DFT results

Formula & System & Theory & Remark & Result \\
\hline
amorphous HfO2/amorphous In3GaZn2O8 heterostructure & Ga atom (bonded to 5 O at 1.88 to 2.05 Å; 3.1 Å from the defect's centre; 3.5 Å into the amorphous In3GaZn2O8 from the interface) at an O vacancy with added 2 H (charge +4; 2.1 Å into the amorphous In3GaZn2O8 from the interface) in a stack & r2SCAN ΔSCF on HSE06 geometries & atoms' shifts narrowly missed their lab check; one small model of the interface; includes a wider rearrangement of the stack; the passivant doesn't stay bonded at the defect & Ga 2p BE shift vs. the same atom without the defect 0.70 eV \\
amorphous 10:1:1 indium-gallium-zinc oxide & O atom (bonded to 2 In and 1 Ga; 3.57 Å from the defect) at interstitial H (charge +1; as a hydroxyl; nearest metals In at 2.5 Å, In at 2.6 Å, In at 2.6 Å, In at 2.7 Å and In at 3.2 Å) & LAK on r2SCAN geometries & such values missed their lab check; a learned potential made the glass & ¹⁷O quadrupolar coupling constant C_Q 3.36 MHz \\
a-SiC:H with 42 at.% H (modeled as Si40C44H60) & reaction Si-C + HCl → Si-Cl + H-C of one molecule with one Si-C bond, at one 1.88 Å bond picked for a low transition state, with the attacked Si bonded to 3 C and 1 Si, and the leaving C to 2 H and 2 Si at angles of 111°, 111° and 112° to the bond, with the molecule beside it, before it reacts & r2SCAN+rVV10 & the glass is a bond-switching model & net Bader charge of the silicon atom under attack 2.10 e; AIM charge on the departing carbon atom -1.39 e; Bader charge of the chlorine from the molecule -0.37 e; q_Bader(transferred H) 0.32 e \\
amorphous 2:1:2 indium-gallium-zinc oxide & O atom (bonded to 3 In and 1 Zn; 2.78 Å from the defect) at an O vacancy with one H 2.2 Å away (charge -1; as H on metal; the missing O was bonded to 3 In and 1 Ga; the metals nearest to the vacant site are Ga at 1.6 Å, In at 2.2 Å, In at 2.5 Å, In at 2.5 Å and Ga at 3.4 Å) & LAK on r2SCAN geometries & such values missed their lab check; a learned potential made the glass; it may ionize in a larger cell; metals trap two of the electrons, and in HSE06 such forms are almost never as stable as charge +1 & ¹⁷O quadrupolar coupling constant C_Q -1.95 MHz \\
Al(CH3)2Cl adsorbate on Al/Ni-terminated NiAl(110) with a preadsorbed iPr-dad density of 1.2 nm⁻² & 1.64 nm² cell, iPr-dad: 1,4-diisopropyl-1,4-diazabutadiene & RPBE//rev-vdW-DF2 & the same calculation in rev-vdW-DF2 missed its lab check on clean surfaces & adsorption energy E_ads (negative = bound) 0.14 eV \\
Si(OSiH3)2(SiH3)-H + ClO⁻ reaction in water oxidizing the Si-H bond (cluster model of silicon's native oxide) & 1 M etchant, +3 explicit H2O, multi-step oxidation & r2SCAN-D4/SMD//B3LYP-D4 & this method missed its lab check; only the oxidant's O transfer was searched, and its Cl transfer may be much faster & ΔG‡ at 25 °C (maximum rise in G from the reactants or any prior minimum) 33.8 kJ/mol; log10 of the per-bond transition state theory rate in s⁻¹ at 25 °C in 1 M etchant 6.9 \\
α-AlF3(01-12) at its fivefold site & ligand transfer F* + SOCl2 → Cl* + SOFCl, which hands Cl to a top Al atom (originally bonded to 5 F), 1.92 nm² cell & r2SCAN+rVV10 & this method missed its lab check on barriers; a higher saddle may lie on the way; a lower path may exist; the barrier may be largely the molecule's release from another site & activation energy E_a, referenced to the adsorbed state 1.58 eV; transition-state energy relative to the separated reactants 0.07 eV; reverse barrier height referenced to the adsorbed products 0.15 eV \\
surface step Zn(C2H5)(acac)* → Zn(acac)* + C2H5* on the Co(0001) surface & acac: acetylacetonate & RPBE//rev-vdW-DF2 & this method puts whole depositions too far uphill; a bond is so stretched that an adsorbate may be little more than its pieces & reaction energy relative to isolated adsorbed species, without coadsorbate interactions -0.96 eV \\